* aluminum (space group #225), vacancy-mediated migration of Fe, on Al's site, paired with a vacancy of Al: DFT-r2SCAN local magnetic moment on Fe in the transition state 2.73 μB, saddle-point relaxation volume -6.0 Å^3, nearest iron-aluminum distance at the transition state 2.51 Å